Computed values

We ran MS0 on the (001) surface of YIr4Ga6 (space group I-42m) (13.8 Å film) (remark: doubtful: it includes the strain energy of another functional's geometry) and found that its surface energy γ is 1.8 J/m^2.
When Cd substituting for Cu (next to 8 Au and 4 Zn) in Au4Cu3Zn (space group C2/m) (1 in 12) is calculated with GGA-PBEsol, the mean density of states in a window of roughly ±0.4 eV centred on E<sub>F</sub> is 0.306 states/eV per atom.
When the (100) face of InPd<sub>2</sub>U<sub>2</sub> (space group P4/mbm, No. 127) (3.7 Å slab) is calculated with GGA-PBEsol, the surface energy γ is 1.6 J/m^2.
We ran HSE06 on the (100) surface of Pd3Ni7 (space group C2/m) (6.4 Å film) (remark: doubtful: the cells may be in different spin or electronic states, so their differences needn't come from the stated change) and found that its mean density of states in a window of roughly ±0.2 eV centred on E<sub>F</sub> is 0.245 states/eV per atom, its spin polarization ratio near the Fermi energy is -2.44 % and its max. atomic spin moment m<sub>s</sub> is 1.218 μB.